Calculated properties

According to DFT (PBEsol), Ti-site-substituted SrTiO₃ in the perovskite structure (1 Zr per 4 f.u.) ((110)-oriented film under 0% biaxial strain, space group P1) (remark: not checked against measurements; for one orientation of the dopants) has a minimum Γ-point optical phonon wavenumber (20-atom cell, without LO/TO splitting) of 38 cm-1 and a maximum zone-center optical frequency ω_max for the 20-atom cell excluding LO-TO splitting of 820 cm-1.
According to rev-vdW-DF2, O_ad on IrSi(011) (Si termination) (axes b < a < c, 1.3 O atoms/nm², most stable site) has a ν_min(O) (lowest of 3 modes, fixed host) of 196 cm-1, an intermediate frequency among the three frozen-host vibrational modes of the oxygen atom of 335 cm-1 and a highest of three vibrational eigenfrequencies with only the O atom free to move of 720 cm-1.
At the r²SCAN+rVV10 level, a free-standing (-111) film of 5 cation layers cut from monoclinic (P21/c) HfO2 (bare) (remark: not checked against measurements) shows a surface stress f along the 6.69 Å cell axis (f > 0 for tension) of 3.96 N/m, an in-plane surface stress normal to the 6.69 Å lattice vector (positive = tensile) of 2.42 N/m and a shear surface stress along the 6.69 Å cell edge (absolute value) of 0.09 N/m.
At the r²SCAN+rVV10 level, the reaction C6H5O* + H* → phenol at a full inhibitor layer of phenol (bound by phenol + OH* → C6H5O* + H2O; 3.6 per nm²) on a-Al₂O₃ (7.2 OH/nm²) (1.11 nm² of surface per supercell) (remark: one patch of a glass that a learned potential made; the slab has a lower form) shows a H–O separation at the saddle point for the bond that forms of 1.19 Å, a d_TS(O–H) of the bond cleaved in the reaction of 1.23 Å, a d_TS(O–Al) of the bond cleaved in the reaction of 2.07 Å, a TS imaginary frequency (lower bound) of 804 cm-1 and a ZPE correction to E_a of -0.11 eV.